| Crystal | Symmetry | System | Theory | Remark | Result |
|---|---|---|---|---|---|
| polar orthorhombic (Pca21) Hf0.5Zr0.5O2 with Ti on 6.25% of the cation sites | - | (001) film at -2% biaxial strain, one quasi-random Hf15Zr15Ti2O64 cell, uniform polarization reversal with oxygen crossing the cation planes, through Pbcm | r2SCAN+rVV10 | - | volume per cation at the transition state 32.08 Å3; computed VBM–CBM gap (at the transition state) 3.5 eV |
| bare ruthenium(0001) | - | reaction Hf(NMe2)4 → C8H23HfN4* + H* (by C-H scission; Hf(NMe2)4 = tetrakis(dimethylamido)hafnium) at a full inhibitor layer of ethanol (bound by EtOH → C2H5O* + ½ H2; 5.7 per nm²), less one molecule per cell,, 1.57 nm² surface unit cell | r2SCAN+rVV10 | an unconfirmed saddle; the inhibitors move aside, over an unknown barrier | Bader charge of the reacting C atom at the transition state 0.28 e; Bader charge of the reacting H atom at the transition state -0.11 e |
| gas-phase reaction GaH2(OtBu) → GaH + tBuOH | - | - | transition-state theory on ωB97M(2)//PBE0-D3(BJ) | not checked against measurements | log10 of the high-pressure-limit rate constant in s⁻¹ at 200 °C -12.4; log10 of the high-pressure-limit rate constant in s⁻¹ at 300 °C -7.9; log10 of the high-pressure-limit rate constant in s⁻¹ at 400 °C -4.7 |
| reactant complex of the gas-phase reaction MoO2Br2 + Si(OH)(NH2)3 → MoO2(OSi(NH2)3)Br + HBr | - | singlet; second reactant: a molecular model of a silanol on nitride; surface modeled: silicon nitride | PBE0-D3(BJ)//ωB97X-D3(BJ) | not checked against measurements | enthalpy change from the free reactants at 298 K -81.2 kJ/mol |
| RhSi | Pnma | nitrogen interstitial defect (N_i), most favorable position, N surrounded by 3 Si and 1 Rh atoms | r2SCAN | - | ħω_min of the three N normal modes (frozen host) 62 meV; N vibrational energy ħω (middle of three modes, frozen host lattice) 72 meV; highest vibrational mode energy ħω of N (host atoms fixed) 96 meV |
| Al2O3 in the amorphous state | - | reaction Al-O + NH3 → Al-NH2 + H-O of one molecule with one Al-O bond, at one 1.91 Å bond picked as typical, with the attacked Al bonded to 5 O, and the leaving O to 4 Al at angles of 91°, 92° and 156° to the bond, before the molecule comes | r2SCAN+rVV10 | a learned potential made the glass | net atomic charge on the attacked Al (Bader) 2.50 e; QTAIM charge of the leaving O atom -1.68 e |
| freestanding nanosheet of polar Pmn2_1-phase HfO2 with (011) faces and 5 cation layers | - | indexing cell 3.4 × 5.1 × 3.8 Å, biaxial strain: +1.5%, adsorbates: none | r2SCAN+rVV10 | not checked against measurements | in-plane σ_bulk parallel to the 6.91 Å cell edge at the same strain (σ > 0 in tension) 3.60 GPa; normal stress in the film plane at 90° to the 6.91 Å cell edge for bulk material under identical strain (compression negative) 5.55 GPa; unsigned in-plane shear stress of the strain-matched bulk in the direction of the 6.91 Å cell edge 0.00 GPa |
| amorphous indium-gallium oxide (1:5 In:Ga) | - | O atom (bonded to 3 Ga at 1.85 to 1.98 Å) (the lower in coupling of 2 such), pristine, quenched model 1 | LAK on r2SCAN geometries | such values missed their lab check; a learned potential made the glass | nuclear quadrupole coupling constant C_Q of ¹⁷O 4.71 MHz |
| wurtzite Al0.75Sc0.25N co-doped with Mg on 2.08% of cation sites and O on 2.08% of anion sites | - | no applied stress, one quasirandom Al35Sc12MgN47O supercell, lowest-energy route found for polarity inversion of 48 f.u., path unconstrained | r2SCAN+rVV10 | not checked against measurements | switching barrier E_b 75.6 meV per formula unit |
| Si | - | complex of a hydrogen interstitial defect and an oxygen interstitial defect (H_i–O_i), charge state +1, Cs symmetry | PBEsol at r2SCAN's lattice | - | average distance between the defect H and its 2 neighbouring Si atoms in a supercell of 64 lattice sites sampled at a single k-point 1.628 Å; average distance between the defect O and its 2 neighbouring Si atoms in a supercell of 64 lattice sites sampled at a single k-point 1.654 Å |
| one Ag adatom on free-standing monolayer h-BN with a four-atom hole (one N and its three neighbours) whose 6 rim atoms each carry one H | - | adatom at its binding site | r2SCAN+rVV10 | this method missed its lab check | out-of-plane distance from the center plane of the sheet 2.42 Å |
| Ir(CH2CHCH2)3 adsorbed at the (011) face of IrSi with Si termination (axis convention b < a < c) | - | - | detailed balance with unit sticking on r2SCAN+rVV10//rev-vdW-DF2 | the same calculation in rev-vdW-DF2 missed its lab check on binding energies | log10(k_des/s⁻¹) at 200 °C -8.4; log10(k_des/s⁻¹) at 300 °C -3.7; log10(k_des/s⁻¹) at 400 °C -0.4 |
| wurtzite AlN with Zn on 25% of the cation sites and W on 8.33% of the cation sites | - | stress-free, one quasi-random Al32Zn12W4N48 cell | HSE06 | this method missed its lab check | computed VBM–CBM gap (counting any defect levels) 1.3 eV |
| Mg/Sn co-substituted wurtzite AlN with cation-site fractions of 8.33% Mg and 8.33% Sn | - | unstressed, disorder represented by a single Al40Mg4Sn4N48 quasirandom cell | LDA | the same calculation in r2SCAN+rVV10 missed its lab check | high-frequency relative permittivity ε_∞ perpendicular to c 4.73; high-frequency dielectric constant parallel to the c axis 5.02 |
| aqueous [Pb(C6H4N3)(H2O)5]⁺ | - | roughly pentagonal pyramidal, singlet, ligand bound by 1 ring N; ligand, in any protonation state: benzotriazole | B3LYP-D4/C-PCM with no outer waters | - | bond length r(O-H) at the H bearing the most positive charge 0.971 Å; zero-point vibrational energy 566.2 kJ/mol; CN_Pb 6 |
| GaN | P63mc | S on N's site at the extrinsic stacking fault on (0001), charge +1 | PBEsol on r2SCAN geometries | not checked against measurements | dopant segregation energy at the site closest to the fault plane, taken from the side of the polar fault with the lower dopant energy, negative values meaning segregation is favored 0.146 eV; dopant segregation energy at the most favorable site near the fault, taken from the side of the polar fault with the lower dopant energy, negative values meaning segregation is favored -0.002 eV |